Computed values

[r2SCAN] Zr2AlSi2 in Immm: compression modulus = 140 GPa
[r2SCAN] LaMgFeAl2 in P4/mmm: optical reflectivity R at 450 nm = 46 %, optical reflectivity R at 550 nm = 49 %, optical reflectivity R at 633 nm = 45 %, optical reflectivity R at 650 nm = 45 %
[HSE06] TlRhO2 in P2_1/m: calculated smallest direct band-gap energy E_g,dir = 1.39 eV, calculated electronic band gap E_g with SOC included = 0.89 eV, calculated spin-orbit-corrected direct band-gap energy = 1.33 eV
[r2SCAN] Ta2Ru3Ge2 in R3m: CBM effective mass = 0.34 m_e
[r2SCAN] SrCo2Ga2B in P4/mmm: ρλ along the worst axis = 80.7 ×10⁻¹⁶ Ω m²
[r²SCAN+rVV10] BaTbAgS3 in C2/m: bulk-to-shear modulus ratio = 2.06, longitudinal wave speed c_L = 4.33 km/s, S-wave velocity V_S = 2.35 km/s, Debye-averaged speed of sound = 2.62 km/s, T_Debye = 269 K, minimum lattice thermal conductivity κ_min = 0.60 W/mK
[r²SCAN+rVV10] NiTeS in P3m1: number of 3p electrons per sulfur atom in filled states = 4.6, occupied S 3p band centre relative to E_F = -3.94 eV
[r2SCAN] CaCoIrGe2 in I-4m2: V/N = 17.1 A^3/atom
[r²SCAN + spin-orbit coupling] KMgHBr2 in P4/mmm: valence-band spin-splitting energy = 0.00 meV, VB spin-splitting coefficient α = 0.00 eV Å, spin splitting of the conduction band = 0.00 meV, coefficient α of the linear-in-k spin splitting in the conduction band = 0.00 eV Å
[r2SCAN] BaPtGe in P213: average Bader volume of Ba = 27.4 Å3, average Bader volume of Pt = 29.2 Å3, average Bader volume of Ge = 21.7 Å3
[r²SCAN+rVV10 shifted to the HSE06 gap] RbSbS3 in P2_1: long-wavelength index of refraction = 2.34, high-frequency dielectric constant ε_∞ = 5.50, index of refraction n for 589 nm light = 2.56, Δn(λ → ∞) = 0.214, 589 nm birefringence = 0.318, lowest photon energy with direct absorption coefficient α_dir ≥ 1 μm⁻¹ = 2.68 eV
[r2SCAN] SrLaMg2Ni in P4/mmm: interband contribution to ε_2 at 0.5 eV = 31, interband contribution to ε_2 at 0.75 eV = 29, interband contribution to ε_2 at 1 eV = 26, interband contribution to ε_2 at 1.25 eV = 20, interband contribution to ε_2 at 1.5 eV = 15, interband contribution to ε_2 at 2 eV = 13
[r2SCAN] La2MgIr5B2 in P4/mbm: interband contribution to ε_2 at 0.5 eV = 62, interband contribution to ε_2 at 0.75 eV = 33, interband contribution to ε_2 at 1 eV = 23, interband contribution to ε_2 at 1.25 eV = 19, interband contribution to ε_2 at 1.5 eV = 20, interband contribution to ε_2 at 2 eV = 21
[r²SCAN+rVV10 shifted to the HSE06 gap] C20H18Br2O4 in P-1: lowest photon energy with direct absorption coefficient α_dir ≥ 1 μm⁻¹ = 3.79 eV, calculated absorption onset relative to the band gap = 0.13 eV, lowest photon energy with direct absorption coefficient α_dir ≥ 10 μm⁻¹ = 3.84 eV, direct contribution to the absorption coefficient at 589 nm = 0.00 per μm, ideal solar cell efficiency for a 0.5 μm thick absorber with direct absorption only = 0.3 %
[r2SCAN] CaYb2O4 in Pnma: m_e*[010] = 11 m_e
[r2SCAN] Na3Np2PuS6 in C2/m: N_v at 300 K = 7.1e+19 cm⁻³, splitting between the top valence band and the next same-spin band = 0.12 eV, energy spacing ΔE between the α- and β-spin valence-band tops = 2.19 eV
[r2SCAN] Y2ScZrAs4 in P2/m: formation energy = -1.63 eV atom⁻¹
[HSE06] K2Er2HfSe6 in C2/m (remark: 4f levels left out): calculated smallest direct band-gap energy E_g,dir = 2.90 eV, calculated electronic band gap E_g with SOC included = 2.14 eV, calculated spin-orbit-corrected direct band-gap energy = 2.83 eV
[HSE06] AuCrO4 in P2_1/m: calculated smallest direct band-gap energy E_g,dir = 1.09 eV, calculated electronic band gap E_g with SOC included = 1.08 eV
[HSE06] La2PbTe in P4/mmm: calculated E_gap = 0.00 eV
[r2SCAN] CaAl2Si6O16·5H2O in P2_1: bulk-to-shear modulus ratio = 1.65, longitudinal wave speed c_L = 6.55 km/s, S-wave velocity V_S = 3.79 km/s, Debye-averaged speed of sound = 4.21 km/s, T_Debye = 558 K, minimum lattice thermal conductivity κ_min = 1.6 W/mK
[r2SCAN] CaPd2Zn2 in I4/mmm: electric field gradient (EFG) V_zz at calcium nuclei = 2.55 ×10²¹ V/m², EFG asymmetry (Ca) = 0.00, absolute value of the nuclear quadrupole coupling constant of calcium = 2.52 MHz, highest ν_NQR(Ca) = 0.539 MHz, electric field gradient (EFG) V_zz at palladium nuclei = -5.52 ×10²¹ V/m², EFG asymmetry (Pd) = 0.00
[r2SCAN] LaMg2InGa in I4mm: d_NN(In–Ga) = 2.63 Å, d_NN(Mg–Ga) = 2.78 Å, d_NN(La–Ga) = 3.41 Å
[r²SCAN+rVV10] Sn8Sb4Te3 in C2/m: number of 5s electrons per tin atom in filled states = 1.8, occupied Sn 5s band centre relative to E_F = -6.62 eV, number of 5p electrons per tin atom in filled states = 2.2, occupied Sn 5p band centre relative to E_F = -3.45 eV, number of 5s electrons per antimony atom in filled states = 1.6, occupied Sb 5s band centre relative to E_F = -9.33 eV
[HSE06] Ag5CrBr8 in Cmmm: max. abs. magnetic moment per Cr atom (within atomic spheres) = 2.97 μB
[r2SCAN] La2ScIr4Sb3 in P-4m2: optical reflectivity R at 450 nm = 46 %, optical reflectivity R at 550 nm = 44 %, optical reflectivity R at 633 nm = 41 %, optical reflectivity R at 650 nm = 41 %
[r2SCAN] W8Mo in I4/mmm: interband contribution to ε_2 at 3 eV = 21, interband contribution to ε_2 at 5 eV = 21
[r²SCAN+rVV10] Tl3Ce2BiSe6 in C2/m: V/N = 30.5 A^3/atom
[r²SCAN+rVV10] Sr2IrAl in R3m: volume-specific absorption cross-section σ_abs/V of a small sphere in H₂O (400–700 nm) = 24 μm²/μm³, volume-specific absorption cross-section σ_abs/V of a small sphere in H₂O (700–1350 nm) = 14 μm²/μm³
[r²SCAN+rVV10] PdVTe5 in Cmcm: formation energy = -0.29 eV atom⁻¹
[r2SCAN] GaRhO4 in P2_1/c: electric field gradient (EFG) V_zz at gallium nuclei = 5.00 ×10²¹ V/m², EFG asymmetry (Ga) = 0.58, absolute value of the nuclear quadrupole coupling constant of gallium = 20.7 MHz, highest ν_NQR(Ga) = 10.9 MHz, electric field gradient (EFG) V_zz at rhodium nuclei = 16.3 ×10²¹ V/m², EFG asymmetry (Rh) = 0.47
[r2SCAN] Ca4Cr7Al51 in P-3m1: compression modulus = 81 GPa